{"formula": "m-HfO2", "case": "Sr_Hf-Cu_i complex, charge 0, spin 1/2, about C1 symmetry, nucleus: Cu with 4 O at 1.90 to 1.93 Å and 2 Hf at 2.55 Å, part of the defect and with the most spin", "xc": "DD-PBE0 on HSE06 geometries", "remark": "transition-metal guests' couplings missed their lab check; much of the isotropic part may be the PAW potential's error; the orbital term is left out, and may be large", "A_iso(⁶³Cu) [MHz]": -366}
{"formula": "rutile SnO2", "sg": "P42/mnm, #136", "case": "Cu_Sn defect, charge 0, spin 3/2, about C2v symmetry, nucleus: Cu with 6 O at 1.92 to 2.08 Å, part of the defect and with the most spin", "xc": "DD-PBE0 on HSE06 geometries", "remark": "transition-metal guests' couplings missed their lab check; the ground state is unsure; much of the isotropic part may be the PAW potential's error; the orbital term is left out, and may be large", "A_iso(⁶³Cu) [MHz]": -200}
{"formula": "O1 Zn1", "case": "Cu_Zn-Li_i complex, charge +1, spin 1/2, about C1 symmetry, nucleus: Cu with 4 O at 1.87 to 2.29 Å and 1 Li at 2.41 Å, part of the defect and with the most spin", "xc": "DFT-HSE06", "remark": "transition-metal guests' couplings missed their lab check; much of the isotropic part may be the PAW potential's error; the orbital term is left out, and may be large", "A_iso(⁶³Cu) [MHz]": -172}
{"formula": "C-type Y2O3", "case": "Cu_Y defect, charge +2, spin 1, on the Y site with 6 O at a mean 2.28 Å, about C1 symmetry, nucleus: Cu with 4 O at 1.85 to 1.90 Å, part of the defect, 3.05 Å from the atom with the most spin", "xc": "r2SCAN on HSE06 geometries", "remark": "transition-metal guests' couplings missed their lab check; a lower, rearranged state exists", "A_iso(⁶³Cu) [MHz]": -0.15, "⁶³Cu anisotropic hyperfine constant b (A∥ = a + 2b) [MHz]": 4.69}
{"formula": "B1 N1", "sg": "F4̄3m, cubic", "case": "B-site Cu, charge 0, spin 1, about C2v symmetry, nucleus: Cu with 4 N at 1.79 to 1.82 Å, part of the defect and with the most spin", "xc": "PBEsol on HSE06 geometries", "remark": "transition-metal guests' couplings missed their lab check; much of the isotropic part may be the PAW potential's error; the orbital term is left out, and may be large", "A_iso(⁶³Cu) [MHz]": -81.5}
{"formula": "alpha-Al2O3", "sg": "R-3c", "case": "C on O's site next to interstitial Cu, charge +1, spin 1, about C1 symmetry, nucleus: Cu with 1 C at 1.89 Å, 5 O at 1.98 to 2.11 Å and 2 Al at 2.21 to 2.27 Å, part of the defect, 1.89 Å from the atom with the most spin", "xc": "DD-PBE0 on HSE06 geometries", "remark": "transition-metal guests' couplings missed their lab check; much of the isotropic part may be the PAW potential's error; the orbital term is left out, and may be large", "A_iso(⁶³Cu) [MHz]": 93.4}